According to SevenNet-l3i5+D3(BJ) (machine-learned potential), a neutral Nb interstitial in NbMo2ReS8 [Imm2] (24-atom cell, from the pure elements) (remark: doubtful: the cells may differ in a second way, such as a distortion that only some of them made, so their differences needn't come from the stated change) has a formation energy of -1.57 eV.
At the r²SCAN level, a neutral V_Ta center in TiTa2Ru6Al3 [P-3m1, #164] (36-atom cell, from the pure elements) shows a formation energy of 5.66 eV.
According to MS0, a neutral Si_i center in ZrTiCu2Si4 [P4mm, #99] (32-atom cell, from the pure elements) (remark: doubtful: it includes the strain energy of another functional's geometry) has a formation energy of 1.22 eV.
According to WC, a neutral Li_i center in Na2Li2ZrO4 [C2/m, #12] (27-atom cell, from the pure elements) (remark: doubtful: it includes the strain energy of another functional's geometry) has a formation energy of 1.55 eV.
According to r²SCAN, a neutral Nb-on-Hg antisite in Hg2NbF6 [P-31m] (27-atom cell, from the pure elements) (remark: doubtful) has a formation energy of 2.52 eV.
At the PBEsol level, a neutral Ti vacancy (site 2 of 2) in WTi3O8 [C2/m] (36-atom cell, from the pure elements) (remark: doubtful) shows a formation energy of 3.99 eV.
According to PBEsol, a neutral Ta-on-Hf antisite (site 3 of 3) in Hf3Zr2TaN6 [P3m1] (48-atom cell, from the pure elements) has a formation energy of 1.39 eV.
At the LDA level, a neutral V_As center (site 5 of 7) in In6Ga2As7Sb [Cm, #8] (48-atom cell, from the pure elements) (remark: doubtful: it includes the strain energy of another functional's geometry) shows a formation energy of 2.59 eV.
At the PBEsol level, a neutral V_Bi center (site 1 of 2) in TiBi2FeO6 [R3, #146] (30-atom cell, from the pure elements) shows a formation energy of 0.07 eV.
According to r²SCAN, a neutral V_Se center (site 3 of 5) in Hf3Sn2S5Se5 [P3m1, #156] (45-atom cell, from the pure elements) (remark: doubtful: it includes the strain energy of another functional's geometry) has a formation energy of 3.70 eV.
According to PBEsol, a neutral Zn_Ca center in Ca2AgZn4Ge3 [P-4m2, #115] (30-atom cell, from the pure elements) has a formation energy of 2.79 eV.
According to r²SCAN, a neutral As_P center (site 2 of 2) in Ga6NP2As3 [C2, #5] (36-atom cell, from the pure elements) (remark: doubtful: it includes the strain energy of another functional's geometry) has a formation energy of 0.31 eV.
At the HSE06 level, a neutral V_O center (site 1 of 2) in NaCoNi2O6 [C2/m, #12] (30-atom cell, from the pure elements) shows a formation energy of 2.21 eV.
At the PBEsol level, a neutral H_i center in KMo6S8 [R-3, #148] (30-atom cell, from the pure elements) shows a formation energy of -0.16 eV.
According to PBEsol, a neutral Hf_Co center in Hf5Co2Au [I4/mcm, #140] (32-atom cell, from the pure elements) has a formation energy of 2.08 eV.
According to r²SCAN, a neutral As_i center in Ga2Al6As5Sb3 [Cm, #8] (48-atom cell, from the pure elements) has a formation energy of 2.83 eV.
According to PBEsol, a neutral v_Mo center (next to 4 Mo and 12 V) in HfV8Mo3 [P3m1, #156] (36-atom cell, from the pure elements) has a formation energy of 5.33 eV.
According to SCAN+rVV10, a neutral V_P center (site 2 of 4) in Al6P4AsSb [Pm, #6] (48-atom cell, from the pure elements) (remark: doubtful: it includes the strain energy of another functional's geometry) has a formation energy of 4.65 eV.
According to PBEsol, a neutral Cl vacancy (3-fold site) in Y2NCl3 [Pbcn] (24-atom cell, from the pure elements) has a formation energy of 4.24 eV.
At the r2SCAN+SOC level, a neutral V_Sr center in SrZnSi [P6_3/mmc, #194] (24-atom cell, from the pure elements) shows a formation energy of 3.66 eV.
At the HSE06 level, a neutral As_i center in In3PAs2 [P-3m1, #164] (24-atom cell, from the pure elements) (remark: doubtful: it includes the strain energy of another functional's geometry) shows a formation energy of 1.50 eV.
At the r²SCAN level, a neutral V_Pt center (site 1 of 4) in Pt9CuZn2 [P4/mmm, #123] (48-atom cell, from the pure elements) (remark: doubtful) shows a formation energy of 1.56 eV.
According to WC, a neutral Mg_Zn center (site 4 of 4) in MgCd2Zn4Te7 [R3m, #160] (42-atom cell, from the pure elements) (remark: doubtful: it includes the strain energy of another functional's geometry) has a formation energy of -0.97 eV.
According to MACE-MPA-0 (machine-learned potential), a neutral O vacancy in La3ZnO [Imma] (30-atom cell, from the pure elements) has a formation energy of 6.74 eV.
When Zr (β (bcc), Im-3m) is measured, the vacancy formation energy is 1.75 eV. At the r2SCAN+SOC level, a neutral V_Zr center in face-centered cubic Zr (27-atom cell, from the pure elements) (remark: doubtful: it includes the strain energy of another functional's geometry) shows a formation energy of 2.24 eV.
At the PBEsol level, a neutral Pt vacancy (5-fold site) in Sr2Pt3AuGe4 [P-4m2] (30-atom cell, from the pure elements) shows a formation energy of 2.25 eV.
At the LDA level, a neutral In vacancy (site 6 of 6) in In6N5As [P3m1] (36-atom cell, from the pure elements) (remark: doubtful: it includes the strain energy of another functional's geometry) shows a formation energy of 4.96 eV.
According to r²SCAN, a neutral V_Cu center (site 1 of 2) in Y5ScCu4 [P4/mmm, #123] (40-atom cell, from the pure elements) has a formation energy of 1.09 eV.
According to r²SCAN, a neutral N_i center in YNi4In [F-43m, #216] (24-atom cell, from the pure elements) has a formation energy of 0.62 eV.
According to SevenNet-0 (machine-learned potential), a neutral Cr-on-Pd antisite (next to 4 Cr and 8 Pd) in VCrPd6 [P4/mmm] (32-atom cell, from the pure elements) has a formation energy of 0.76 eV.
According to r²SCAN, a neutral In vacancy in MgLaZnIn2 [I-4m2] (25-atom cell, from the pure elements) has a formation energy of 1.04 eV.
At the PBEsol level, a neutral Cu_i center in Y3RuO6 [R-3, #148] (40-atom cell, from the pure elements) shows a formation energy of 2.51 eV.